| crystal | space group | case | functional | remark | substitution energy [eV] |
|---|---|---|---|---|---|
| Sr2Mg3Ag2 | No. 12 | Au dopant on a Mg site (AuMg) (next to 4 Ag and 2 Mg), substitution level 1/12 | r2SCAN meta-GGA | - | -0.75 |
| CdSnZn2Te4 | No. 82 | In dopant on a Cd site (InCd), substitution level 1/4 | HSE06 hybrid DFT | doubtful | 1.06 |
| Cs2Cu2ZrTe4 | No. 21 | Lu dopant on a Zr site (LuZr), substitution level 1/4 | PET-OMat-S (machine-learned potential) | - | -0.05 |
| L12-ordered Fe3Pt | - | Pd dopant on a Pt site (PdPt), substitution level 1/8 | BEEF-vdW | doubtful: it includes the strain energy of another functional's geometry | 0.57 |
| MgLa2Cu4Si3 | C222 | Al substituting for Si (5-fold site), 1 in 9 | r2SCAN meta-GGA | - | 0.69 |
| Y2Cu3Si | No. 25 | In dopant on a Si site (InSi), substitution level 1/4 | optB86b-vdW | doubtful: it includes the strain energy of another functional's geometry | 0.87 |
| tetragonal silver indium disulfide | - | Cd dopant on an In site (CdIn), substitution level 1/8 | HSE06 hybrid DFT | doubtful: it includes the strain energy of another functional's geometry | 1.59 |
| rock-salt ThC | Fm-3m | P substituting for C, 1 in 16 | r²SCAN+D3(BJ) | - | -2.06 |